HfZrO4 [Pc], Ti on Hf's site, polar orthorhombic phase, Hf and Zr in alternate (001) planes, charge -2, spin 1, about C1 symmetry, nucleus: O with 1 Zr at 2.03 Å, 1 Hf at 2.06 Å and 1 Ti at 2.15 Å, 2.15 Å from the atom with the most spin | r2SCAN on HSE06 geometries | quadrupole coupling eQVzz/h of ¹⁷O: 1.09 MHz | net spin on the atom (in its Voronoi cell): 0.028 electrons
monoclinic HfO2 [P2_1/c], Ni_i, charge +1, spin 1/2, about Ci symmetry, nucleus: O with 1 Ni at 1.98 Å and 3 Hf at 2.09 to 2.17 Å, 1.98 Å from the atom with the most spin, mean of 2 alike | r2SCAN on HSE06 geometries | quadrupole coupling eQVzz/h of ¹⁷O: -2.10 MHz | net spin on the atom (in its Voronoi cell): 0.040 electrons
monoclinic ZrO2 [P2_1/c], O_i, charge -1, spin 1/2, about C1 symmetry, nucleus: O with 3 Zr at 2.05 to 2.16 Å, 2.52 Å from the atom with the most spin | HSE06 hybrid DFT (remark: this charge is never the stable one; the sign means little, as η is near 1) | quadrupole coupling eQVzz/h of ¹⁷O: 0.91 MHz | field-gradient asymmetry η: 1
InGaZnO4 [P2/m], Al on Ga's site next to interstitial O, Ga and Zn ordered in rows, charge +1, spin 1/2, about Cs symmetry, nucleus: O with 1 O at 1.31 Å and 2 In at 2.27 Å, part of the defect, 1.31 Å from the atom with the most spin | r2SCAN on HSE06 geometries | quadrupole coupling eQVzz/h of ¹⁷O: 15.5 MHz | net spin on the atom (in its Voronoi cell): 0.398 electrons